Simulation summary

formula & symmetry & method & result \\
\hline
KCdSnBr5 & No. 15 & r²SCAN+rVV10 & E_hull 77 meV atom⁻¹; cohesive energy E_c 2.78 eV/atom; theoretical density 3.90 g/cm3; formation energy with SOC -1.137 eV/atom \\
CeTiO3Cl & No. 12 & r²SCAN+U & E_hull 6 meV atom⁻¹; theoretical density 4.61 g/cm3 \\